crystal; space group; theory; remark; energy of mixing from In3PAs2 and Ga3PAs2 in the Pm structure [meV/atom]
In3Ga3P2As4; Pm; optB86b-vdW; doubtful: it includes the strain energy of another functional's geometry; 22.04